With r2SCAN, we obtain for a Ti5Ga3(101) slab in I4/mcm (8.9 Å film) an average nearest-neighbor distance ⟨dNN⟩ of 2.629 angstrom, a slab thickness between the outermost nuclei of 7.563 angstrom and a smallest interatomic separation of 2.521 angstrom. With r2SCAN, we obtain for the (100) surface of Y5InSe4 in I4/m (9.2 Å film) an average nearest-neighbor distance ⟨dNN⟩ of 2.809 angstrom, a slab thickness between the outermost nuclei of 8.471 angstrom and a smallest interatomic separation of 2.727 angstrom. With r2SCAN, we obtain for a ScNbRuRh(110) slab in F-43m (6.7 Å film) an average nearest-neighbor distance ⟨dNN⟩ of 2.664 angstrom, a slab thickness between the outermost nuclei of 4.986 angstrom and a smallest interatomic separation of 2.581 angstrom. With PBEsol, we obtain for a (111) surface slab of Mn3Sb (about 9 Å thick, with Ni for the outermost Mn) an average nearest-neighbor distance ⟨dNN⟩ of 2.522 angstrom, a height difference Δz between the highest and lowest atoms of 6.875 angstrom and a dNN between a substituted site and the rest of the film of 2.486 angstrom. Calculations on the (010) surface of BaSi2 in C2/m (10.4 Å film) with PBEsol yield an average nearest-neighbor distance ⟨dNN⟩ of 2.665 angstrom, a slab thickness between the outermost nuclei of 8.431 angstrom and a smallest interatomic separation of 2.340 angstrom. With r2SCAN, we obtain for a PdAg2(001) slab in I4/mmm (17.8 Å film) an average nearest-neighbor distance ⟨dNN⟩ of 2.806 angstrom, a slab thickness between the outermost nuclei of 15.75 angstrom and a smallest interatomic separation of 2.794 angstrom. Calculations on a (10-10) film of KSrBi (about 10 Å thick, with P for the outermost Bi) with PBEsol yield an average nearest-neighbor distance ⟨dNN⟩ of 3.074 angstrom, a height difference Δz between the highest and lowest atoms of 8.155 angstrom and a dNN between a substituted site and the rest of the film of 2.904 angstrom. Calculations on a TaPt3Ni(001) slab in C2/c (6.7 Å film) with r2SCAN yield an average nearest-neighbor distance ⟨dNN⟩ of 2.633 angstrom, a slab thickness between the outermost nuclei of 4.522 angstrom and a smallest interatomic separation of 2.609 angstrom. Calculations on a Cu2CdSiS3Se(010) slab in Cm (3.9 Å film) with HSE06 yield an average nearest-neighbor distance ⟨dNN⟩ of 2.223 angstrom, a slab thickness between the outermost nuclei of 3.517 angstrom and a smallest interatomic separation of 2.149 angstrom. With r2SCAN, we obtain for a Sr2IrO3(100) slab in Immm (7.3 Å film) an average nearest-neighbor distance ⟨dNN⟩ of 2.128 angstrom, a slab thickness between the outermost nuclei of 5.307 angstrom and a smallest interatomic separation of 1.914 angstrom. With r2SCAN, we obtain for a HfNi4P2(001) slab in P4_2/mnm (8.8 Å film) an average nearest-neighbor distance ⟨dNN⟩ of 2.276 angstrom, a slab thickness between the outermost nuclei of 7.253 angstrom and a smallest interatomic separation of 2.185 angstrom. Calculations on a KNa2VSe4(100) slab in I-42m (3.7 Å film) with HSE06 yield an average nearest-neighbor distance ⟨dNN⟩ of 2.552 angstrom, a slab thickness between the outermost nuclei of 2.615 angstrom and a smallest interatomic separation of 2.280 angstrom. Calculations on a BaSnF6(001) slab in Fm-3m (13.6 Å film) with HSE06 yield an average nearest-neighbor distance ⟨dNN⟩ of 2.044 angstrom, a slab thickness between the outermost nuclei of 13.01 angstrom and a smallest interatomic separation of 1.919 angstrom. Calculations on a Nb2O3(110) slab in C2/c (8.8 Å film) with r2SCAN yield an average nearest-neighbor distance ⟨dNN⟩ of 2.012 angstrom, a slab thickness between the outermost nuclei of 8.337 angstrom and a smallest interatomic separation of 1.919 angstrom. Calculations on a Ti7Nb3(100) slab in C2/m (13.0 Å film) with PBEsol yield an average nearest-neighbor distance ⟨dNN⟩ of 2.641 angstrom, a slab thickness between the outermost nuclei of 11.28 angstrom and a smallest interatomic separation of 2.530 angstrom. With PBEsol, we obtain for a V2S3(10-11) slab in R-3c (4.6 Å film) an average nearest-neighbor distance ⟨dNN⟩ of 2.227 angstrom, a slab thickness between the outermost nuclei of 3.280 angstrom and a smallest interatomic separation of 2.182 angstrom. With PBEsol, we obtain for a Co3Pd3Ni(11-20) slab in R3m (6.5 Å film) an average nearest-neighbor distance ⟨dNN⟩ of 2.417 angstrom, a slab thickness between the outermost nuclei of 5.439 angstrom and a smallest interatomic separation of 2.285 angstrom. With HSE06, we obtain for a Ca4N2ClI(11-20) slab in R-3m (7.4 Å film) an average nearest-neighbor distance ⟨dNN⟩ of 2.464 angstrom, a slab thickness between the outermost nuclei of 7.080 angstrom and a smallest interatomic separation of 2.222 angstrom. With r2SCAN, we obtain for a La6In2N(111) slab in Fm-3m (11.6 Å film) an average nearest-neighbor distance ⟨dNN⟩ of 2.743 angstrom, a slab thickness between the outermost nuclei of 8.933 angstrom and a smallest interatomic separation of 2.500 angstrom. Calculations on an isolated sheet of MnCoTe2 in P-4m2 (1 layer) with rVV10 yield an average nearest-neighbor distance ⟨dNN⟩ of 2.603 angstrom, a height difference Δz between the highest and lowest atoms of 3.662 angstrom and a cell length a of 3.702 angstrom. Calculations on a CuAl2Se3I(010) slab in Cm (3.9 Å film) with r2SCAN yield an average nearest-neighbor distance ⟨dNN⟩ of 2.315 angstrom, a slab thickness between the outermost nuclei of 3.820 angstrom and a smallest interatomic separation of 2.243 angstrom. With r2SCAN, we obtain for the (010) surface of Y3Au2Ge4 in C2/m (8.7 Å film) an average nearest-neighbor distance ⟨dNN⟩ of 2.634 angstrom, a slab thickness between the outermost nuclei of 6.803 angstrom and a smallest interatomic separation of 2.433 angstrom. With r2SCAN, we obtain for the (001) surface of Ga2Al in P4/mmm (12.2 Å film) an average nearest-neighbor distance ⟨dNN⟩ of 2.715 angstrom, a slab thickness between the outermost nuclei of 10.05 angstrom and a smallest interatomic separation of 2.535 angstrom. With r²SCAN+rVV10, we obtain for an isolated sheet of WSeTe in Pmmn (2 layers) an average nearest-neighbor distance ⟨dNN⟩ of 2.592 angstrom, a height difference Δz between the highest and lowest atoms of 10.58 angstrom and a mean interlayer spacing ⟨d⟩ of 6.947 angstrom. With r2SCAN, we obtain for a SrCaAu2Zn2(11-20) slab in P-3m1 (9.0 Å film) an average nearest-neighbor distance ⟨dNN⟩ of 2.754 angstrom, a slab thickness between the outermost nuclei of 6.843 angstrom and a smallest interatomic separation of 2.550 angstrom. With r2SCAN, we obtain for an InGa4Sb5(100) slab in Imm2 (4.4 Å film) an average nearest-neighbor distance ⟨dNN⟩ of 2.630 angstrom, a slab thickness between the outermost nuclei of 2.988 angstrom and a smallest interatomic separation of 2.606 angstrom. With PBEsol, we obtain for the (001) surface of PtSTe in P21/m (13.4 Å film) an average nearest-neighbor distance ⟨dNN⟩ of 2.498 angstrom, a slab thickness between the outermost nuclei of 11.75 angstrom and a smallest interatomic separation of 2.441 angstrom. With HSE06, we obtain for a MgPbSnSe3(11-20) slab in P3m1 (4.1 Å film) an average nearest-neighbor distance ⟨dNN⟩ of 2.677 angstrom, a slab thickness between the outermost nuclei of 2.127 angstrom and a smallest interatomic separation of 2.607 angstrom. With r2SCAN, we obtain for an IrNi3B2(001) slab in C2/m (12.0 Å film) an average nearest-neighbor distance ⟨dNN⟩ of 2.050 angstrom, a slab thickness between the outermost nuclei of 10.54 angstrom and a smallest interatomic separation of 1.975 angstrom. With PBEsol, we obtain for the (10-10) surface of K2UF6 in P-62m (22.7 Å film) an average nearest-neighbor distance ⟨dNN⟩ of 2.360 angstrom, a slab thickness between the outermost nuclei of 20.58 angstrom and a smallest interatomic separation of 2.220 angstrom. With HSE06+D3, we obtain for an isolated sheet of Sn4GeS5Se5 in Cm (2 layers) an average nearest-neighbor distance ⟨dNN⟩ of 2.559 angstrom, a height difference Δz between the highest and lowest atoms of 9.359 angstrom and a mean interlayer spacing ⟨d⟩ of 6.245 angstrom. Calculations on a (100) surface slab of SrMnRhGe2 (about 8 Å thick, with Fe for the outermost Mn) with PBEsol yield an average nearest-neighbor distance ⟨dNN⟩ of 2.542 angstrom, a height difference Δz between the highest and lowest atoms of 6.548 angstrom and a dNN between a substituted site and the rest of the film of 2.343 angstrom.